Computed values

Compound & Space group & System & Functional & Remark & Result \\
\hline
SrYAu2Zn2 & P-3m1 & (11-20) surface, 9.1 Å film & PET-OMAD-S (machine-learned potential) & - & specific surface energy 1.0 J m-2 \\
Mg1 Se3 Zn2(100) surface & #119 & film thickness 6.1 Å & PBEsol+D3 & - & conduction band minimum below the vacuum level 3.6 eV \\
F2 Nb1 S2 & #2 & - & HISS & - & theoretical band gap 3.2 eV \\
H3 Nb1 Se6 Ta2 & #8 & - & GW (G₀W₀@r2SCAN) & - & theoretical band gap 2.4 eV \\
As1 Te3 Y4(100) surface & #139 & film thickness 6.0 Å & rev-vdW-DF2 & doubtful: it includes the strain energy of another functional's geometry & specific surface energy 0.5 J m-2 \\
La4SbTe7 & P-4m2 & neutral Te vacancy (site 3 of 5), 24-atom cell & r2SCAN & doubtful: the k-mesh, or the interpolation on it, may be too coarse & electronic DOS in a window of about ±0.4 eV centered on the Fermi energy 0.162 states/eV per atom \\
Mg2 Ni1 Rh1 Sb2(010) surface & #72 & film thickness 18.6 Å & HISS & - & theoretical band gap 0.0 eV \\
Al1 C1 N1 Nb1 & #156 & Nb-site Mo (next to 1 C and 4 N), 1/12 substitution & optPBE-vdW & - & electronic DOS in a window of about ±0.4 eV centered on the Fermi energy 0.174 states/eV per atom \\